Computed values

TiWO5 [Pmc2_1] by PBEsol (remark: doubtful) -> hole effective mass mh* harmonically averaged over directions 1.716 m0
YInN2 [R-3m] by PBE -> hole effective mass mh* harmonically averaged over directions 0.651 m0, G_Hill 77.33 GPa, Young's modulus (Voigt–Reuss–Hill average) 199.0 GPa, elastic stiffness c11 302.3 GPa, elastic stiffness c12 97.69 GPa